Task: estimate the LAK on r2SCAN geometries result for an O atom (bonded to 3 In and 1 Ga; 3.35 Å from the defect) at an O vacancy (charge +2; the missing O was bonded to 3 In; nearest metals In at 2.3 Å, In at 2.6 Å, In at 2.7 Å, Ga at 2.8 Å and Ga at 3.1 Å) in a-InGaZnO4 cooled at a rate of 3 × 10¹² K/s (remark: such values missed their lab check; a learned potential made the glass).
Answer: quadrupole coupling C_Q of ¹⁷O 3.84 MHz